Calculated properties

We ran DD-r²SCAN on Rh on Hf's site in HfZrO4 (space group Pc) (net spin 0 μB at charge -3 and 1 μB at charge -4, in a metastable form at charge -3) (remark: it has rearranged away from the named sites; a lower electronic state was found; one charge is never the lowest (negative U); the host also self-traps holes; such values missed their lab check) and found that its vertical emission energy if radiative (hole capture at charge -4) is 3.49 eV.